Within PET-MAD-S 1.6+D3(BJ) (machine-learned potential), ordered BiSbS0.5Te2.5 in C2/m, monoclinic is found to have a volume of 32.5 Å³/atom.
Within DFT-PBEsol, O substituting for H in δ-TiH2 in Fm-3m (1 in 16) is found to have a density of states within about 0.4 eV of the Fermi level of 0.442 states/eV per atom.